Computed values

Task: estimate the r2SCAN meta-GGA result for HgCdTe2 (I-42d, tetragonal).
Answer: rigidity modulus 14 GPa and modulus of elasticity in tension 37 GPa

Task: estimate the r2SCAN meta-GGA result for BaSr3Hf4Ge4O20 (P2, monoclinic).
Answer: volume 14 Å³/atom

Task: estimate the HSE06 hybrid DFT result for Li2Cd(CN2)2 (P-3m1, trigonal).
Answer: magnetic moment 0.0 μ_B/atom

Q: What does Boltzmann equation in PET-MAD, on a structure that the potential relaxed and DFT didn't give for Cs4MgBi2 (Pbca, orthorhombic) (temperature: 300)?
A: The relative coherence contribution to the lattice thermal conductivity at 300 K (BTE, machine-learned potential) is 39.99 %, the four-phonon scattering fraction for heat-carrying phonons at 300 K (BTE, MLIP) is 15.8 %, the MLIP-BTE mean free path Λ50 at 50% thermal conductivity accumulation at 300 K is 9.1 nm, the BTE-calculated a-axis lattice thermal conductivity κL at T = 300 K using a machine learning potential (MLP) is 0.21 W/mK, the κ_lat along the b axis at 300 K from the phonon Boltzmann equation with a machine-learned potential is 0.24 W/mK and the lattice thermal conductivity along the c axis at 300 K (BTE, MLIP) is 0.26 W/mK.

Q: What does HSE06 hybrid DFT give for chalcopyrite BeCN2 (I-42d, tetragonal)?
A: The volume is 6 Å³/atom.

Task: estimate the HSE06 hybrid DFT result for CsGaSb2 (Pna21, orthorhombic).
Answer: calculated electronic band gap 1.7 eV

Q: What does HSE06 hybrid DFT give for defect chalcopyrite HgAl2S4?
A: The calculated electronic band gap is 3.1 eV.

Task: estimate the r2SCAN+U result for Cs4CoTiO6 (Amm2, orthorhombic).
Answer: formation energy per atom -2.0 eV atom⁻¹

Q: What does r2SCAN meta-GGA give for Cu2Hg2AsI3 (P-4m2, tetragonal)?
A: The magnetic moment is 0.0 μ_B/atom.

Q: What does r2SCAN+rVV10 give for NiGeS (P213, cubic)?
A: The density is 6.17 g/cm³, the decomposition energy (negative if stable) is 20 meV per atom and the cohesive energy is 4.44 eV atom⁻¹.

Task: estimate the DFT (PBEsol) result for NiCuAl3 (Cmcm, orthorhombic).
Answer: intrinsic resistivity at 300 K 7 micro-ohm cm

Task: estimate the r2SCAN meta-GGA result for DyNiCuSi2 (P4/nmm, tetragonal).
Answer: intraband plasma energy at the r2SCAN level 5.33 eV, ρ(300 K) for 8 nm × 8 nm wire from r2SCAN 20.7 micro-ohm cm, Ziman resistivity ρe-ph at T = 77 K (r²SCAN) 1.44 micro-ohm cm, Drude relaxation time at 300 K (r2SCAN) 15.4 fs, temperature coefficient of the phonon-limited resistivity at 300 K in r2SCAN 0.385 % per K and ρ_max/ρ_min over crystal directions in r2SCAN 2.76

Task: estimate the HSE06 hybrid DFT result for LiAlSi2N4 (Pc, monoclinic).
Answer: calculated electronic band gap 6.0 eV

Q: What does r2SCAN meta-GGA give for MgSc(CN2)N (R3m, rhombohedral) (temperature: 300)?
A: The lattice thermal conductivity along [001] at 300 K obtained by solving the BTE with r2SCAN force constants is 10.69 W/mK.

Q: What does r2SCAN+rVV10 with the gap of HSE06, with independent particles give for Al2Te5 (I4/m, tetragonal) (gap: HSE06, wavelength: 280, period: 100, width: 30, height: 150)?
A: The refractive index n of the film at 280 nm is 2.29 and the Im(ñ) of the film at 280 nm is 1.86.

Q: What does r2SCAN+rVV10 give for the (301) surface of Rb2SnTe4 (Pnma) (remark: perhaps lowered by a distortion)?
A: The γ_surf is 0.3 J/m2.